Simulation summary

We ran HSE06 on Cs2NiCl5(100) [I4mm] (18.0 Å thick) and found that its valence band maximum below the vacuum level is 7.43 eV.

When dilithium oxide(001) [P42/mnm] (9.2 Å thick) is calculated with rev-vdW-DF2, the valence band maximum below the vacuum level is 5.11 eV.